Simulation summary

formula & symmetry & method & remark & bulk modulus [GPa] \\
\hline
β-PdCu & - & PBEsol & - & 189 \\
Hf3AuN & Pm-3m & PBEsol & - & 192 \\
Pd2Pt6Ga & Imm2 & PET-MAD-S 1.6 (machine-learned potential) & - & 204 \\
CTe2 & Pa-3 & r2SCAN+D3(BJ) & - & 7 \\
MnFe5Pt6 & Cmmm & PBEsol & not the ground state & 220 \\
Li2TlGaSe2Te2 & P1 & PET-OMAD-S (machine-learned potential) & - & 28 \\
Nb10PdPt & C2/m & r2SCAN & - & 192 \\
Pb4CdS3Se2 & I4/mmm & MACE-MPA-0 (machine-learned potential) & - & 34 \\
WTi5Al2 & P-4m2 & PET-OMat-S (machine-learned potential) & - & 125 \\
K2HfRuO6 & Fm-3m & r2SCAN & - & 179 \\
HgMg7S6Se2 & P3m1 & r2SCAN & - & 57 \\
CrNbCN & P4/mmm & SevenNet-l3i5 (machine-learned potential) & - & 261 \\